We ran DFT (PBEsol) on the (0 0 1) tetragonal Ag₂Mg₄Sr surface (P4₂/mnm, No. 136) (4.6 Å thick film) (remark: doubtful) and found that its electron work function is 3.44 eV. We ran vdW-DF on a two-dimensional crystal of monoclinic IrNb₂S₆ (C2/m, No. 12) (2 monolayers) (remark: doubtful) and found that its electron work function is 5.13 eV. We ran HSE06 hybrid DFT on the (1 1 0) tetragonal AuMn₂Zr₃ surface (P4/mmm, No. 123) (8.9 Å thick film) (remark: doubtful) and found that its electron work function is 3.85 eV. When the (1 0 0) orthorhombic AsIrTe surface (Pmn2₁, No. 31) (9.8 Å thick film) is calculated with r2SCAN meta-GGA, the electron work function is 4.97 eV. When the (0001) trigonal Ga₂Mn₂Si surface (P-3m1, No. 164) (10.0 Å thick film) is calculated with r2SCAN+SOC, the electron work function is 4.35 eV. When the (100) surface of In2AlSb3 (Pmmn) (10.0 Å film) is calculated with SOGGA, the electron work function is 4.09 eV. When the (100) surface of YRhAu2 (I-4m2) (8.3 Å film) is calculated with DFT (PBEsol), the electron work function is 3.85 eV. We ran r2SCAN meta-GGA on the (0001) surface of V4W (R-3m) (13.0 Å film) and found that its electron work function is 3.88 eV. We ran r2SCAN+rVV10 on a sheet of Cu2Bi2O2SSe (P4mm) (1 layer) (remark: doubtful) and found that its electron work function is 5.96 eV. We ran HLE17 on the (11-20) rhombohedral AuBi₂Pt surface (R-3m, No. 166) (4.0 Å thick film) and found that its electron work function is 4.79 eV. When the (1 0 0) tetragonal Al₄CoRu₃ surface (I4/mmm, No. 139) (8.3 Å thick film) is calculated with r2SCAN meta-GGA, the electron work function is 4.76 eV. When the (1 0 0) orthorhombic AuInSr surface (Pnma, No. 62) (15.3 Å thick film) is calculated with r2SCAN+SOC, the electron work function is 3.80 eV. When the (1 0 0) monoclinic Au₄Cu₃InSn₄ surface (C2/m, No. 12) (13.2 Å thick film) is calculated with rev-vdW-DF2, the electron work function is 4.48 eV. When a slab model of the (10-10) surface of Al₃NiSc₃Si₂ (about 11 Å thick, orientation given in the ordered crystal's axes, with magnesium in place of the outermost scandium) is calculated with HSE06 hybrid DFT, the electron work function is 3.89 eV. We ran WC on the (0 1 0) monoclinic Ge₂SiSn₂ surface (C2/m, No. 12) (3.8 Å thick film) and found that its electron work function is 4.52 eV. When a sheet of MnS2 (R-3m) (2 layers) is calculated with DFT-LDA, the electron work function is 5.87 eV. When the (10-10) hexagonal GaHf₃Sb₂Zr₃ surface (P-62m, No. 189) (6.5 Å thick film) is calculated with r2SCAN meta-GGA, the electron work function is 3.80 eV. When the (1 1 0) tetragonal AsCu₄ surface (I4/m, No. 87) (8.2 Å thick film) is calculated with N12, the electron work function is 4.79 eV. When the (10-10) hexagonal Ca₂Ir₃V surface (P6₃/mmc, No. 194) (4.7 Å thick film) is calculated with DFT (PBEsol), the electron work function is 3.08 eV. When the (001) surface of Co2PtNi2 (C2/m) (8.1 Å film) is calculated with HSEsol (remark: doubtful: the run may have ended in a false, metastable or unconverged electronic or spin state), the electron work function is 4.04 eV. We ran r2SCAN+SOC on the (1 0 1) tetragonal Nb₃Pd₂ surface (I4/mmm, No. 139) (5.5 Å thick film) and found that its electron work function is 4.26 eV. When the (0 0 1) orthorhombic Al₂Ru surface (Fddd, No. 70) (4.4 Å thick film) is calculated with r2SCAN meta-GGA (remark: doubtful), the electron work function is 4.56 eV. When the (1 0 0) tetragonal Ge₂Pd₇Sc surface (I4/mmm, No. 139) (8.0 Å thick film) is calculated with HSE06 hybrid DFT, the electron work function is 4.57 eV. We ran WC on a slab model of the (110) surface of CuLaRuY (approximately 7 Å thick, with Au on the outermost Cu sites) and found that its electron work function is 3.31 eV. We ran MS1 on the (1 0 0) tetragonal IrNb₈ surface (I4/mmm, No. 139) (9.7 Å thick film) and found that its electron work function is 3.64 eV. When the (100) surface of CaIrNiP2 (I-4m2) (9.9 Å film) is calculated with DFT-LDA, the electron work function is 4.23 eV. We ran HSE06 hybrid DFT on the (0 0 1) monoclinic Ca₂Sr₅ surface (C2/m, No. 12) (9.1 Å thick film) and found that its electron work function is 2.52 eV. When the (0 0 1) tetragonal NiSiZr surface (P4/nmm, No. 129) (19.0 Å thick film) is calculated with r2SCAN meta-GGA, the electron work function is 2.99 eV. We ran DFT (PBEsol) on the (001) surface of Ag8In2Sn (C2/m) (12.7 Å film) and found that its electron work function is 4.31 eV. When the (1 0 1) tetragonal MoPt surface (P4/mmm, No. 123) (6.8 Å thick film) is calculated with BEEF-vdW, the electron work function is 5.30 eV. When Te-site Se (Se_Te) in a sheet of zirconium monotelluride (ZrTe) (site fraction 1/18) is calculated with r2SCAN meta-GGA, the electron work function is 3.71 eV. When the (0 0 1) monoclinic Nb₂Ta₈Zr surface (C2/m, No. 12) (14.3 Å thick film) is calculated with MVS, the electron work function is 3.74 eV.